DFT results

| compound | system | theory | remark | Ta 4f7/2 CLS relative to the substrate component [eV] |
|---|---|---|---|---|
| clean, distorted cubic TaN(100) surface | surface Ta atom (bonded to 5 N, and to S of the adsorbate; 0.5 Å below the adsorbate-free surface's top heavy atom) beside reacted SOCl2 (split into OS (on Ta) and 2 × Cl (on Ta)), adsorbate coverage of 0.65 per nm² | RPBE ΔSCF on r2SCAN+rVV10 geometries | its lab check passed, but had no case like this; the thin slab distorts; the surface is metastable, as it has a lower form; the slab is probably too thin, so it may be 0.4 eV off; other products may be lower | -0.35 |